## TiZrB (Cm, #8)
rSCAN results
remark: doubtful: it includes the strain energy of another functional's geometry
energy of mixing from Zr2B and Ti2B in the C2/m structure: 54.15 meV/atom